Computed values

When ZrNBr (Pmmn, orthorhombic) is calculated with the Bethe-Salpeter equation (on r²SCAN's bands), the Bethe-Salpeter binding energy E_b of the first singlet exciton is 0.298 eV, the E(first bright exciton) − E(S_1) is 0.000 meV, the total oscillator strength of the first bright excitonic transition is 0.53 per nm³ and the first bright exciton's oscillator strength in its most strongly absorbed polarisation is 1.6 per nm³.
When Sr₂Pd₂GeP (P6̄m2, hexagonal) is calculated with the learned potential PET-MAD, at its own relaxed structure and not DFT's, the MLIP-relaxed volume is 23.36 Å^3/atom, the MLIP formation energy (MLIP-relaxed structures) is -0.947 eV/atom and the ΔE_MLIP vs. competing phases (all phases MLIP-relaxed) is 16 meV/atom.
We ran r²SCAN with spin-orbit coupling on PbHf₂O₅ (Amm2, orthorhombic) and found that its α_R (VBM, r2SCAN) is 0.16 eV Å and its ΔE_valley (VBM, r2SCAN) is 0.000 meV.
We ran HSE06+D3 on NH₄BiI₄ (C2, monoclinic) and found that its average volume per atom is 24.4 Å^3/atom.
When BaIr₂P₂ (P3₁21, trigonal) is calculated with DFT (r2SCAN), the ρ is 9.90 g/cm3, the decomposition energy ΔE_d (compound minus competing phases) is 25 meV/atom and the cohesion energy is 5.60 eV/atom.
When CsNa4Bi4 (P4/mmm) is calculated with r²SCAN+rVV10, the ρ is 5.96 g/cm3, the decomposition energy ΔE_d (compound minus competing phases) is 159 meV/atom, the cohesion energy is 2.01 eV/atom and the Fermi-level density of states is 0.44 per eV per atom.
We ran PBEsol, quasi-harmonic to first order on La4Sb3 (I-43d) and found that its mean linear CTE (300–1000 K, PBEsol) is 11.4 10⁻⁶/K, its average linear thermal expansion coefficient at 300 K (PBEsol) is 10.9 10⁻⁶/K, its Grüneisen γ (PBEsol, 300 K) is 1.45 and its thermal pressure coefficient αK_T at 300 K (PBEsol) is 1.93 MPa/K.
When RbSr(CO₃)F (P6̄m2, hexagonal) is calculated with DFT (PBE), the E_form is -2.43 eV/atom.
When wolframite-type ScTaO₄ is calculated with DFT (PBEsol), the E_form is -3.26 eV/atom.
When HfMnB₄ (Cmmm, orthorhombic) (wavelength: 633, thickness: 10) is calculated with r²SCAN, from the optical spectrum, the conduction-electron plasma energy is 2.66 eV.
We ran r²SCAN+rVV10 on HgIn2Te4 (I-42m) and found that its ρ is 6.38 g/cm3 and its cohesion energy is 2.67 eV/atom. Experiment gives HgIn2Te4 (defect chalcopyrite, I-4) a density of 6.3 g/cm³ (structure assignment marked uncertain).
When TaTc₃ (Fm3̄m, cubic) is calculated with DFT (r2SCAN), the average volume per atom is 15.2 Å^3/atom.